Relaxed structures from a DFT study of an Al vacancy near the interface of pseudomorphic Al0.5Ga0.5N on GaN(0001)

They can include metastable forms and reference structures, such as a clean host or a free molecule. Learned potentials proposed many of the starting structures, and made any amorphous part.

A periodic cell (Al39Ga120N160, charge +2, net moment 1 μB), relaxed in r2SCAN:
319
Lattice="12.7344 0 0 0 11.0283 0 0 0 25.6158" pbc="T T T"
N 0.001 1.846 0.728
N 3.183 1.844 0.688
N 6.37 1.847 0.734
N 9.548 1.845 0.685
N 1.591 4.6 0.686
N 4.779 4.602 0.734
N 7.957 4.601 0.688
N 11.143 4.602 0.73
N 3.186 7.359 0.734
N 6.366 7.357 0.688
N 9.552 7.36 0.73
N 12.732 7.358 0.684
N 1.593 10.117 0.733
N 4.774 10.116 0.689
N 7.961 10.119 0.731
N 11.14 10.116 0.683
Ga 4.771 0.923 1.343
Ga 11.137 0.922 1.338
Ga 3.179 3.68 1.342
Ga 9.545 3.679 1.342
Ga 1.585 6.436 1.339
Ga 7.954 6.436 1.342
Ga 6.363 9.194 1.34
Ga 12.728 9.193 1.339
Ga 1.597 0.928 1.351
Ga 7.965 0.928 1.355
Ga 0.005 3.685 1.35
Ga 6.373 3.686 1.357
Ga 4.781 6.442 1.356
Ga 11.148 6.442 1.351
Ga 3.189 9.2 1.353
Ga 9.556 9.2 1.35
N 1.595 0.919 3.307
N 4.776 0.916 3.307
N 7.961 0.917 3.314
N 11.142 0.915 3.299
N 0.003 3.676 3.306
N 3.185 3.675 3.305
N 6.371 3.676 3.316
N 9.55 3.674 3.304
N 1.591 6.432 3.301
N 4.779 6.432 3.314
N 7.958 6.429 3.305
N 11.145 6.433 3.307
N 3.187 9.19 3.31
N 6.367 9.187 3.302
N 9.553 9.189 3.307
N 12.733 9.188 3.3
Ga 0 1.835 3.927
Ga 3.184 1.836 3.932
Ga 6.368 1.836 3.935
Ga 9.555 1.835 3.931
Ga 1.593 4.595 3.931
Ga 4.777 4.593 3.936
Ga 7.962 4.594 3.938
Ga 11.145 4.595 3.929
Ga 3.183 7.35 3.931
Ga 9.553 7.35 3.93
Ga 0.001 7.351 3.934
Ga 6.37 7.351 3.935
Ga 1.591 10.107 3.929
Ga 4.779 10.105 3.934
Ga 7.961 10.103 3.932
Ga 11.144 10.106 3.933
N 0.002 1.828 5.889
N 3.185 1.828 5.896
N 6.37 1.829 5.909
N 9.556 1.826 5.893
N 1.595 4.587 5.893
N 4.781 4.587 5.911
N 7.962 4.585 5.908
N 11.147 4.589 5.892
N 0.001 7.342 5.896
N 3.185 7.343 5.897
N 6.372 7.343 5.9
N 9.553 7.341 5.894
N 1.592 10.1 5.893
N 4.78 10.096 5.899
N 7.962 10.092 5.898
N 11.143 10.096 5.896
Ga 1.59 0.908 6.516
Ga 4.772 0.904 6.511
Ga 7.97 0.901 6.509
Ga 11.149 0.904 6.516
Ga 0.002 3.664 6.515
Ga 3.18 3.665 6.511
Ga 6.373 3.667 6.523
Ga 9.564 3.662 6.51
Ga 1.591 6.424 6.518
Ga 4.778 6.433 6.518
Ga 7.965 6.429 6.517
Ga 11.143 6.425 6.524
Ga 0.001 9.18 6.52
Ga 3.181 9.181 6.517
Ga 6.371 9.177 6.526
Ga 9.556 9.173 6.526
N 1.594 0.904 8.483
N 4.771 0.893 8.483
N 7.971 0.888 8.48
N 11.15 0.895 8.477
N 0.006 3.657 8.478
N 3.182 3.659 8.482
N 6.377 3.659 8.535
N 9.569 3.652 8.473
N 1.592 6.418 8.482
N 4.781 6.431 8.497
N 7.964 6.42 8.489
N 11.138 6.42 8.492
N 0.002 9.174 8.482
N 3.182 9.177 8.486
N 6.372 9.163 8.498
N 9.555 9.159 8.498
Ga -0.001 1.82 9.109
Ga 3.179 1.819 9.101
Ga 6.374 1.778 9.054
Ga 9.568 1.815 9.101
Ga 1.586 4.583 9.103
Ga 4.75 4.598 9.062
Ga 8.013 4.592 9.073
Ga 11.157 4.579 9.111
Ga -0.001 7.339 9.109
Ga 3.173 7.343 9.105
Ga 6.384 7.331 9.13
Ga 9.55 7.326 9.139
Ga 1.586 10.095 9.107
Ga 4.776 10.08 9.104
Ga 7.968 10.077 9.113
Ga 11.147 10.088 9.112
N 9.561 1.801 11.046
N 3.192 1.823 11.072
N 6.372 1.79 11.082
N 12.732 1.815 11.072
N 1.607 4.58 11.066
N 4.774 4.587 11.092
N 8 4.557 11.084
N 11.157 4.578 11.057
N 0 7.335 11.071
N 3.181 7.336 11.075
N 6.396 7.31 11.119
N 9.516 7.292 11.132
N 1.588 10.094 11.074
N 4.785 10.082 11.075
N 7.961 10.073 11.082
N 11.139 10.072 11.074
Ga 6.39 3.65 11.29
Ga 1.586 0.903 11.696
Ga 4.762 0.887 11.683
Ga 7.998 0.884 11.671
Ga 11.145 0.886 11.712
Ga 0.003 3.657 11.696
Ga 3.174 3.654 11.692
Ga 1.584 6.416 11.702
Ga 4.771 6.442 11.69
Ga 11.15 6.401 11.706
Ga 9.556 9.147 11.707
Ga 3.174 9.179 11.687
Ga 6.375 9.165 11.711
Ga 12.732 9.168 11.711
Ga 9.602 3.623 11.769
Ga 7.951 6.34 11.787
N 8.021 0.899 13.633
N 9.722 3.53 13.626
N 0.089 3.675 13.643
N 3.204 9.217 13.647
N 11.135 0.829 13.676
N 1.642 0.939 13.652
N 4.751 0.894 13.666
N 3.195 3.66 13.673
N 1.565 6.407 13.677
N 11.186 6.43 13.661
N 4.784 6.49 13.651
N 9.577 9.132 13.67
N 12.714 9.15 13.68
N 6.338 9.159 13.689
N 7.863 6.28 13.902
Al 9.602 1.835 14.239
Ga 11.153 4.556 14.241
Al 3.181 1.838 14.271
Ga 12.729 1.828 14.258
Al 1.576 4.598 14.265
Al 0 7.341 14.266
Ga 9.593 7.283 14.337
Ga 3.128 7.396 14.285
Al 6.31 7.378 14.327
Ga 7.994 10.045 14.287
Ga 1.576 10.12 14.276
Al 4.755 10.074 14.265
Al 11.152 10.069 14.266
Ga 6.405 1.497 14.355
Ga 4.563 4.775 14.37
N 7.492 4.997 14.526
N 7.81 4.796 15.91
N 9.511 1.841 16.138
N 3.146 1.843 16.155
N 0.027 1.874 16.219
N 6.403 1.904 16.193
N 1.561 4.596 16.154
N 11.183 4.646 16.211
N 4.773 4.654 16.235
N 12.703 7.35 16.159
N 3.202 7.399 16.234
N 6.296 7.4 16.194
N 1.616 10.147 16.23
N 4.734 10.131 16.152
N 11.11 10.107 16.159
N 7.985 10.157 16.234
N 9.595 7.408 16.266
Al 6.348 3.736 16.738
Ga 9.565 3.708 16.684
Al 1.581 0.938 16.802
Ga 4.732 0.941 16.829
Al 7.993 0.949 16.813
Ga 11.142 0.934 16.8
Al -0.001 3.694 16.795
Ga 3.138 3.677 16.836
Ga 1.573 6.449 16.82
Al 4.761 6.499 16.846
Al 11.158 6.456 16.815
Ga 7.942 6.557 16.827
Al 3.174 9.224 16.814
Ga 6.345 9.246 16.836
Al 9.567 9.231 16.821
Ga 12.725 9.201 16.815
N 6.412 3.739 18.619
N 1.625 0.964 18.689
N 7.984 0.969 18.683
N 0.031 3.72 18.683
N 9.486 3.703 18.666
N 4.801 6.482 18.71
N 11.177 6.48 18.697
N 3.218 9.239 18.697
N 9.579 9.242 18.701
N 4.745 0.935 18.76
N 11.104 0.93 18.752
N 3.151 3.682 18.768
N 1.557 6.438 18.767
N 7.918 6.448 18.752
N 6.33 9.207 18.774
N 12.699 9.196 18.765
Ga 0.003 1.867 19.339
Al 3.17 1.858 19.349
Ga 6.378 1.883 19.331
Al 9.54 1.877 19.308
Al 1.577 4.618 19.346
Ga 4.785 4.626 19.339
Al 7.952 4.626 19.32
Ga 11.137 4.623 19.316
Ga 9.564 7.387 19.347
Al 12.727 7.375 19.347
Ga 1.593 10.139 19.348
Al 11.136 10.137 19.343
Ga 3.178 7.387 19.358
Al 6.354 7.383 19.352
Al 4.765 10.135 19.354
Ga 7.965 10.144 19.354
N 3.146 1.838 21.229
N 9.511 1.85 21.198
N 1.553 4.595 21.228
N 7.919 4.596 21.203
N 6.33 7.356 21.23
N 12.696 7.352 21.23
N 4.737 10.114 21.233
N 11.104 10.112 21.226
N 0.029 1.876 21.291
N 6.396 1.887 21.279
N 4.81 4.632 21.286
N 11.164 4.629 21.274
N 3.212 7.392 21.304
N 9.577 7.391 21.294
N 1.621 10.148 21.299
N 7.988 10.154 21.299
Al 1.592 0.941 21.876
Ga 4.766 0.939 21.876
Ga 11.127 0.939 21.865
Al 7.964 0.951 21.865
Ga 3.172 3.691 21.874
Al 6.373 3.702 21.873
Ga 9.537 3.693 21.868
Al 12.732 3.698 21.867
Ga 1.578 6.447 21.879
Ga 7.948 6.447 21.873
Al 4.779 6.456 21.875
Al 11.143 6.452 21.868
Al 3.185 9.215 21.881
Ga 6.356 9.21 21.88
Al 9.554 9.215 21.875
Ga 12.721 9.206 21.876
N 4.743 0.916 23.827
N 11.104 0.916 23.82
N 1.626 0.955 23.765
N 7.994 0.959 23.756
N 0.032 3.712 23.758
N 3.15 3.671 23.826
N 6.403 3.713 23.761
N 9.513 3.671 23.82
N 1.556 6.427 23.829
N 7.923 6.425 23.824
N 4.81 6.467 23.764
N 11.176 6.466 23.758
N 3.219 9.226 23.769
N 6.332 9.185 23.83
N 9.584 9.225 23.763
N 12.698 9.185 23.827
Ga 0.002 1.856 24.395
Al 3.18 1.85 24.407
Ga 6.373 1.857 24.4
Al 9.546 1.851 24.404
Al 1.587 4.606 24.404
Ga 4.78 4.612 24.401
Al 7.955 4.607 24.407
Ga 11.145 4.612 24.396
Ga 3.188 7.369 24.4
Al 6.363 7.363 24.407
Ga 9.555 7.368 24.396
Al 12.729 7.363 24.404
Ga 1.595 10.126 24.4
Al 4.772 10.122 24.408
Ga 7.964 10.129 24.396
Al 11.138 10.122 24.403

A periodic cell (Al39Ga120N160, charge +3), relaxed in HSE06:
319
Lattice="12.7344 0 0 0 11.0283 0 0 0 25.6158" pbc="T T T"
N 0.004 1.844 0.734
N 3.185 1.843 0.691
N 6.372 1.846 0.735
N 9.55 1.843 0.689
N 1.593 4.598 0.69
N 4.781 4.6 0.735
N 7.959 4.598 0.691
N 11.145 4.6 0.734
N 0 7.356 0.689
N 3.189 7.357 0.734
N 6.368 7.355 0.689
N 9.553 7.358 0.734
N 1.596 10.115 0.735
N 4.776 10.115 0.689
N 7.963 10.117 0.734
N 11.143 10.114 0.69
Ga 4.773 0.922 1.343
Ga 11.139 0.922 1.341
Ga 3.18 3.679 1.344
Ga 9.547 3.678 1.344
Ga 1.588 6.435 1.341
Ga 7.956 6.435 1.344
Ga 6.364 9.193 1.339
Ga 12.73 9.192 1.342
Ga 1.598 0.927 1.355
Ga 7.966 0.928 1.357
Ga 0.006 3.684 1.354
Ga 6.374 3.684 1.36
Ga 4.782 6.44 1.357
Ga 11.149 6.441 1.354
Ga 3.19 9.199 1.353
Ga 9.558 9.199 1.354
N 1.588 0.928 3.311
N 4.771 0.926 3.307
N 7.956 0.928 3.315
N 11.136 0.925 3.303
N 3.178 3.683 3.308
N 6.365 3.684 3.319
N 9.543 3.682 3.307
N 12.731 3.683 3.31
N 1.584 6.438 3.302
N 4.772 6.439 3.314
N 7.954 6.437 3.306
N 11.14 6.44 3.309
N 3.181 9.198 3.309
N 6.362 9.196 3.3
N 9.549 9.198 3.31
N 12.727 9.196 3.303
Ga 3.178 1.845 3.931
Ga 6.363 1.845 3.936
Ga 9.549 1.845 3.933
Ga 12.727 1.845 3.931
Ga 1.584 4.603 3.932
Ga 4.769 4.601 3.934
Ga 7.956 4.602 3.938
Ga 11.138 4.602 3.929
Ga 3.175 7.359 3.926
Ga 6.364 7.361 3.928
Ga 9.548 7.359 3.928
Ga 12.729 7.36 3.933
Ga 1.585 10.115 3.928
Ga 4.771 10.115 3.929
Ga 7.955 10.115 3.927
Ga 11.14 10.118 3.933
N 3.171 1.845 5.897
N 6.359 1.848 5.915
N 9.543 1.847 5.9
N 12.721 1.849 5.9
N 1.576 4.604 5.899
N 4.765 4.601 5.912
N 7.948 4.603 5.913
N 11.131 4.603 5.896
N 3.168 7.361 5.892
N 6.357 7.364 5.893
N 9.545 7.361 5.893
N 12.722 7.359 5.898
N 1.579 10.117 5.894
N 4.764 10.116 5.894
N 7.951 10.117 5.894
N 11.134 10.12 5.898
Ga 1.576 0.925 6.513
Ga 4.758 0.922 6.505
Ga 7.958 0.922 6.511
Ga 11.133 0.927 6.521
Ga 3.161 3.682 6.506
Ga 6.357 3.686 6.52
Ga 9.547 3.682 6.513
Ga 12.717 3.685 6.521
Ga 1.577 6.442 6.514
Ga 11.132 6.438 6.52
Ga 4.762 6.452 6.502
Ga 7.951 6.452 6.505
Ga 3.169 9.199 6.51
Ga 6.358 9.202 6.51
Ga 9.544 9.198 6.513
Ga 12.723 9.197 6.515
N 1.572 0.929 8.485
N 4.752 0.923 8.482
N 7.957 0.921 8.494
N 11.124 0.932 8.494
N 3.149 3.682 8.483
N 6.351 3.689 8.548
N 9.54 3.682 8.49
N 12.705 3.686 8.499
N 1.572 6.441 8.484
N 11.126 6.432 8.494
N 4.754 6.456 8.476
N 7.947 6.46 8.472
N 3.164 9.202 8.482
N 6.354 9.204 8.477
N 9.541 9.2 8.481
N 12.718 9.197 8.483
Ga 4.714 4.63 9.043
Ga 3.159 1.843 9.092
Ga 6.353 1.803 9.05
Ga 12.717 1.847 9.107
Ga 9.543 1.852 9.114
Ga 1.558 4.609 9.101
Ga 7.983 4.642 9.06
Ga 11.119 4.603 9.127
Ga 3.154 7.368 9.095
Ga 6.354 7.37 9.094
Ga 9.543 7.368 9.107
Ga 12.715 7.362 9.103
Ga 1.57 10.118 9.098
Ga 4.758 10.108 9.093
Ga 7.95 10.102 9.101
Ga 11.131 10.118 9.101
N 6.341 7.37 11.049
N 3.167 1.85 11.07
N 6.352 1.831 11.092
N 12.715 1.85 11.081
N 9.531 1.866 11.11
N 1.555 4.604 11.077
N 4.727 4.616 11.082
N 7.944 4.639 11.078
N 11.078 4.587 11.131
N 3.153 7.36 11.07
N 9.539 7.362 11.062
N 12.712 7.357 11.074
N 1.569 10.12 11.07
N 4.759 10.122 11.065
N 7.943 10.108 11.076
N 11.132 10.126 11.068
Ga 6.348 3.699 11.239
Ga 1.569 0.925 11.688
Ga 4.739 0.917 11.674
Ga 7.962 0.904 11.675
Ga 11.135 0.923 11.698
Ga 3.134 3.677 11.672
Ga 9.47 3.693 11.732
Ga 12.695 3.682 11.697
Ga 1.562 6.444 11.697
Ga 11.117 6.447 11.699
Ga 4.76 6.475 11.661
Ga 3.159 9.204 11.67
Ga 6.346 9.195 11.698
Ga 9.55 9.192 11.689
Ga 12.716 9.195 11.695
Ga 7.936 6.49 11.765
N 8.005 0.898 13.649
N 4.786 6.491 13.634
N 7.916 6.627 13.635
N 3.183 9.226 13.637
N 9.619 9.238 13.65
N 4.724 0.916 13.664
N 11.127 0.909 13.677
N 1.618 0.954 13.654
N 3.117 3.666 13.663
N 12.703 3.697 13.666
N 1.547 6.418 13.679
N 11.16 6.453 13.668
N 6.295 9.218 13.679
N 12.709 9.176 13.672
N 9.386 3.646 13.865
Al 6.388 7.375 14.23
Ga 9.522 7.357 14.234
Al 9.572 1.711 14.311
Ga 0.002 1.845 14.285
Al 3.161 1.843 14.269
Al 1.516 4.609 14.255
Ga 11.145 4.651 14.334
Ga 4.446 4.808 14.348
Ga 3.132 7.407 14.267
Al 12.721 7.364 14.26
Ga 7.98 10.02 14.26
Ga 1.573 10.127 14.272
Al 4.728 10.083 14.251
Al 11.166 10.107 14.256
Ga 6.38 1.46 14.364
N 8.153 3.896 14.472
N 8.085 4.093 15.715
N 1.589 4.577 16.147
N 6.332 7.347 16.146
N 4.73 10.092 16.146
N 9.566 1.742 16.18
N 3.16 1.821 16.155
N 6.395 1.792 16.215
N 0.05 1.857 16.239
N 4.839 4.608 16.178
N 12.719 7.33 16.157
N 3.228 7.363 16.221
N 9.619 7.386 16.223
N 1.633 10.126 16.229
N 8 10.105 16.225
N 11.15 10.084 16.153
N 11.227 4.621 16.262
Al 6.347 3.605 16.715
Al 1.605 0.913 16.813
Ga 4.725 0.887 16.841
Al 8.007 0.879 16.837
Ga 11.198 0.875 16.837
Ga 3.162 3.648 16.83
Ga 9.712 3.577 16.816
Al 0.055 3.672 16.825
Ga 1.593 6.429 16.816
Al 11.18 6.447 16.827
Al 4.794 6.46 16.819
Ga 0.017 9.175 16.819
Al 3.184 9.188 16.812
Ga 6.339 9.231 16.814
Al 9.606 9.226 16.805
Ga 7.972 6.772 16.874
N 6.447 3.704 18.584
N 1.647 0.939 18.695
N 8.009 0.932 18.699
N 0.061 3.694 18.702
N 9.537 3.656 18.725
N 4.825 6.448 18.685
N 7.943 6.417 18.729
N 11.196 6.456 18.703
N 3.234 9.208 18.693
N 9.602 9.211 18.69
N 4.761 0.903 18.767
N 11.135 0.898 18.774
N 3.181 3.66 18.757
N 1.578 6.413 18.761
N 6.347 9.171 18.757
N 12.721 9.171 18.766
Ga 6.398 1.845 19.336
Al 9.566 1.824 19.349
Ga 4.815 4.599 19.331
Al 7.977 4.586 19.315
Ga 0.033 1.841 19.363
Al 3.189 1.833 19.357
Al 1.607 4.597 19.356
Ga 11.182 4.605 19.354
Al 0.018 7.352 19.355
Ga 3.2 7.359 19.354
Al 6.354 7.355 19.357
Ga 9.605 7.369 19.368
Ga 1.615 10.115 19.356
Al 4.778 10.103 19.357
Ga 7.984 10.105 19.36
Al 11.16 10.104 19.358
N 3.163 1.821 21.231
N 9.529 1.823 21.223
N 1.575 4.576 21.231
N 7.936 4.577 21.192
N 6.347 7.332 21.224
N 12.714 7.332 21.233
N 4.755 10.092 21.232
N 11.119 10.088 21.235
N 0.045 1.857 21.304
N 6.412 1.867 21.277
N 4.83 4.611 21.274
N 11.184 4.612 21.293
N 3.23 7.37 21.296
N 9.591 7.37 21.299
N 1.636 10.128 21.301
N 8.001 10.128 21.299
Al 1.611 0.923 21.887
Ga 4.779 0.918 21.88
Al 7.977 0.928 21.876
Ga 11.146 0.915 21.884
Al 0.021 3.68 21.883
Ga 3.191 3.672 21.881
Al 6.39 3.684 21.876
Ga 9.552 3.673 21.878
Ga 1.595 6.429 21.886
Al 4.794 6.435 21.878
Ga 7.96 6.425 21.88
Al 11.164 6.437 21.884
Ga 0.003 9.186 21.886
Al 3.201 9.195 21.885
Ga 6.368 9.187 21.887
Al 9.568 9.198 21.888
N 1.637 0.943 23.77
N 4.753 0.905 23.825
N 8 0.944 23.761
N 11.115 0.904 23.829
N 0.043 3.701 23.767
N 3.162 3.662 23.826
N 6.413 3.701 23.759
N 9.522 3.662 23.822
N 1.567 6.417 23.83
N 7.933 6.414 23.823
N 4.82 6.454 23.762
N 11.185 6.456 23.767
N 3.228 9.213 23.768
N 6.341 9.172 23.83
N 9.592 9.213 23.77
N 12.708 9.175 23.831
Ga 0.013 1.845 24.404
Al 3.189 1.84 24.412
Ga 6.381 1.847 24.404
Al 9.553 1.84 24.41
Al 1.597 4.596 24.412
Ga 4.791 4.601 24.405
Al 7.962 4.596 24.414
Ga 11.155 4.601 24.404
Al 0.004 7.354 24.412
Ga 3.198 7.358 24.404
Al 6.37 7.351 24.412
Ga 9.563 7.358 24.405
Ga 1.605 10.116 24.406
Al 4.779 10.112 24.412
Ga 7.972 10.118 24.405
Al 11.146 10.111 24.413

A periodic cell (Al39Ga120N160, charge +3), relaxed in HSE06:
319
Lattice="12.7344 0 0 0 11.0283 0 0 0 25.6158" pbc="T T T"
N 0.003 1.846 0.734
N 3.185 1.845 0.69
N 6.371 1.848 0.737
N 9.549 1.845 0.69
N 1.593 4.6 0.69
N 4.781 4.603 0.735
N 7.958 4.601 0.692
N 11.145 4.603 0.734
N -0.001 7.358 0.689
N 3.189 7.36 0.735
N 6.367 7.357 0.69
N 9.552 7.36 0.734
N 1.595 10.117 0.735
N 4.776 10.117 0.69
N 7.962 10.119 0.734
N 11.141 10.115 0.689
Ga 4.772 0.923 1.344
Ga 11.139 0.922 1.34
Ga 3.181 3.68 1.343
Ga 9.547 3.68 1.344
Ga 1.588 6.437 1.341
Ga 7.955 6.437 1.344
Ga 6.364 9.194 1.341
Ga 12.73 9.194 1.342
Ga 1.598 0.928 1.354
Ga 7.965 0.928 1.357
Ga 0.007 3.685 1.353
Ga 6.374 3.686 1.36
Ga 4.782 6.442 1.357
Ga 11.149 6.443 1.354
Ga 3.19 9.2 1.355
Ga 9.557 9.2 1.354
N 1.593 0.921 3.309
N 4.775 0.919 3.308
N 7.959 0.92 3.316
N 11.14 0.917 3.3
N 0.001 3.678 3.308
N 3.184 3.677 3.307
N 6.369 3.678 3.32
N 9.547 3.676 3.306
N 1.589 6.434 3.302
N 4.777 6.434 3.316
N 7.957 6.431 3.307
N 11.143 6.436 3.309
N 3.185 9.192 3.311
N 6.365 9.189 3.303
N 9.552 9.191 3.31
N 12.731 9.19 3.302
Ga 3.182 1.838 3.93
Ga 6.366 1.838 3.934
Ga 9.554 1.837 3.93
Ga 12.732 1.838 3.926
Ga 1.59 4.597 3.93
Ga 4.774 4.595 3.936
Ga 7.96 4.596 3.938
Ga 11.143 4.597 3.928
Ga -0.001 7.354 3.933
Ga 3.18 7.353 3.929
Ga 6.368 7.354 3.933
Ga 9.551 7.352 3.929
Ga 1.589 10.109 3.928
Ga 4.776 10.108 3.932
Ga 7.959 10.105 3.93
Ga 11.143 10.109 3.933
N 3.179 1.832 5.896
N 6.365 1.834 5.912
N 9.552 1.83 5.894
N 12.731 1.833 5.891
N 1.589 4.592 5.894
N 4.776 4.59 5.915
N 7.957 4.59 5.913
N 11.142 4.593 5.892
N 3.179 7.347 5.897
N 6.366 7.348 5.901
N 9.549 7.346 5.896
N 12.73 7.347 5.897
N 1.587 10.104 5.894
N 4.774 10.101 5.899
N 7.958 10.097 5.899
N 11.139 10.101 5.897
Ga 1.584 0.912 6.512
Ga 4.766 0.908 6.505
Ga 7.966 0.906 6.504
Ga 11.145 0.909 6.513
Ga 3.172 3.669 6.505
Ga 6.367 3.671 6.519
Ga 9.56 3.666 6.505
Ga 12.731 3.669 6.511
Ga 1.585 6.429 6.514
Ga 4.771 6.438 6.51
Ga 7.96 6.435 6.512
Ga 11.138 6.428 6.52
Ga 3.175 9.186 6.512
Ga 6.366 9.184 6.519
Ga 9.552 9.179 6.521
Ga 12.73 9.184 6.516
N 1.585 0.91 8.483
N 4.762 0.9 8.482
N 7.966 0.894 8.479
N 11.143 0.901 8.478
N 3.17 3.665 8.482
N 6.367 3.665 8.547
N 9.563 3.657 8.472
N 12.731 3.663 8.479
N 1.582 6.424 8.483
N 4.77 6.439 8.494
N 7.956 6.429 8.489
N 11.13 6.424 8.493
N 3.173 9.183 8.485
N 6.364 9.174 8.496
N 9.549 9.167 8.498
N 12.729 9.179 8.483
Ga 6.366 1.778 9.043
Ga 4.734 4.607 9.049
Ga 3.17 1.825 9.092
Ga 9.561 1.822 9.097
Ga 12.726 1.826 9.103
Ga 1.575 4.589 9.096
Ga 8.009 4.6 9.059
Ga 11.147 4.584 9.108
Ga 6.371 7.341 9.112
Ga 9.546 7.335 9.126
Ga 12.724 7.344 9.103
Ga 3.162 7.35 9.097
Ga 1.577 10.102 9.1
Ga 4.766 10.088 9.094
Ga 7.962 10.085 9.103
Ga 11.141 10.096 9.105
N 9.553 1.811 11.05
N 3.181 1.83 11.069
N 6.364 1.797 11.081
N 12.724 1.822 11.073
N 1.59 4.588 11.066
N 4.76 4.595 11.09
N 7.988 4.569 11.076
N 11.141 4.583 11.062
N 3.167 7.345 11.073
N 6.375 7.326 11.111
N 9.509 7.305 11.13
N 12.72 7.34 11.073
N 1.577 10.101 11.073
N 4.772 10.094 11.071
N 7.954 10.084 11.081
N 11.132 10.082 11.075
Ga 6.376 3.659 11.238
Ga 1.577 0.909 11.688
Ga 4.751 0.898 11.67
Ga 7.99 0.895 11.664
Ga 11.137 0.894 11.705
Ga 3.158 3.66 11.674
Ga 12.724 3.662 11.688
Ga 1.571 6.422 11.691
Ga 4.756 6.449 11.673
Ga 7.933 6.362 11.731
Ga 11.139 6.406 11.699
Ga 3.164 9.188 11.675
Ga 6.363 9.183 11.692
Ga 9.549 9.16 11.693
Ga 12.724 9.173 11.702
Ga 9.584 3.631 11.766
N 8.018 0.905 13.638
N 9.679 3.546 13.636
N 0.06 3.678 13.646
N 4.768 6.499 13.649
N 3.192 9.227 13.642
N 11.129 0.839 13.678
N 1.63 0.942 13.651
N 4.739 0.907 13.662
N 3.158 3.662 13.662
N 1.553 6.411 13.674
N 11.166 6.428 13.667
N 9.572 9.147 13.665
N 6.328 9.191 13.679
N 12.707 9.151 13.679
N 7.843 6.315 13.863
Al 9.598 1.845 14.23
Ga 11.128 4.55 14.233
Ga 6.396 1.474 14.349
Al 3.165 1.842 14.266
Ga 12.725 1.832 14.254
Al 1.545 4.601 14.252
Ga 9.607 7.323 14.333
Al 12.723 7.342 14.261
Ga 3.107 7.414 14.277
Al 6.263 7.433 14.311
Ga 1.566 10.125 14.271
Al 4.734 10.091 14.254
Ga 7.995 10.057 14.282
Al 11.151 10.076 14.255
Ga 4.465 4.804 14.367
N 7.441 5.12 14.472
N 7.579 4.965 15.714
N 9.533 1.816 16.148
N 1.574 4.602 16.146
N 4.731 10.14 16.145
N 3.148 1.847 16.152
N 0.032 1.872 16.224
N 6.409 1.899 16.183
N 11.206 4.636 16.222
N 4.755 4.657 16.218
N 12.704 7.341 16.158
N 3.199 7.403 16.227
N 6.285 7.425 16.179
N 1.615 10.145 16.228
N 11.12 10.091 16.154
N 7.989 10.158 16.233
N 9.608 7.412 16.261
Al 6.294 3.705 16.721
Al 1.59 0.933 16.804
Ga 4.724 0.938 16.831
Al 7.995 0.942 16.824
Ga 11.182 0.882 16.811
Al 0.052 3.691 16.801
Ga 3.132 3.673 16.841
Ga 1.577 6.451 16.822
Al 4.755 6.509 16.842
Al 11.168 6.456 16.827
Ga 7.947 6.628 16.817
Ga 0 9.188 16.816
Al 3.174 9.227 16.813
Al 9.574 9.238 16.825
Ga 6.337 9.267 16.836
Ga 9.852 3.519 16.878
N 6.428 3.74 18.589
N 1.633 0.961 18.689
N 7.994 0.966 18.689
N 0.044 3.716 18.687
N 9.527 3.678 18.731
N 7.927 6.438 18.725
N 4.808 6.48 18.702
N 11.184 6.473 18.703
N 3.224 9.237 18.694
N 9.585 9.237 18.702
N 4.755 0.935 18.757
N 11.116 0.92 18.757
N 3.162 3.68 18.767
N 1.566 6.435 18.766
N 6.336 9.205 18.77
N 12.707 9.191 18.764
Ga 6.386 1.879 19.334
Ga 4.793 4.628 19.339
Al 7.957 4.622 19.317
Al 9.55 1.833 19.359
Ga 0.018 1.861 19.353
Al 3.177 1.855 19.356
Al 1.592 4.617 19.357
Ga 11.184 4.638 19.368
Al 0.003 7.374 19.355
Ga 3.186 7.388 19.362
Al 6.356 7.38 19.35
Ga 9.574 7.384 19.355
Ga 1.602 10.137 19.353
Al 4.769 10.132 19.358
Ga 7.97 10.136 19.363
Al 11.146 10.123 19.355
N 3.154 1.836 21.23
N 9.52 1.838 21.226
N 1.562 4.592 21.232
N 7.929 4.592 21.194
N 12.704 7.349 21.233
N 6.34 7.351 21.223
N 4.745 10.112 21.233
N 11.111 10.107 21.232
N 0.035 1.873 21.297
N 6.404 1.886 21.276
N 4.82 4.628 21.279
N 11.176 4.628 21.299
N 3.219 7.389 21.302
N 9.582 7.386 21.294
N 1.626 10.145 21.298
N 7.992 10.149 21.301
Al 1.602 0.938 21.884
Ga 4.771 0.936 21.881
Al 7.966 0.944 21.88
Ga 11.139 0.929 21.885
Al 0.013 3.693 21.887
Ga 3.181 3.687 21.88
Al 6.381 3.701 21.878
Ga 9.541 3.689 21.881
Ga 1.585 6.445 21.888
Ga 7.952 6.443 21.879
Al 4.787 6.454 21.877
Al 11.153 6.456 21.885
Al 3.192 9.214 21.886
Ga 6.359 9.204 21.885
Al 9.56 9.213 21.883
Ga 12.729 9.202 21.885
N 4.749 0.915 23.826
N 11.11 0.913 23.829
N 1.631 0.953 23.768
N 7.995 0.955 23.764
N 0.038 3.709 23.769
N 3.157 3.671 23.826
N 6.408 3.711 23.761
N 9.517 3.671 23.824
N 1.562 6.426 23.831
N 7.928 6.423 23.823
N 4.815 6.464 23.762
N 11.179 6.466 23.767
N 3.223 9.224 23.77
N 6.337 9.182 23.829
N 9.587 9.222 23.767
N 12.704 9.184 23.83
Al 3.184 1.849 24.412
Al 9.548 1.848 24.412
Ga 0.009 1.853 24.405
Ga 6.377 1.857 24.407
Al 1.593 4.605 24.412
Ga 4.786 4.611 24.405
Al 7.958 4.605 24.415
Ga 11.151 4.611 24.405
Al -0.001 7.362 24.413
Ga 3.194 7.368 24.404
Al 6.366 7.36 24.411
Ga 9.558 7.367 24.404
Ga 1.601 10.125 24.406
Al 4.775 10.12 24.412
Ga 7.967 10.126 24.404
Al 11.141 10.118 24.412
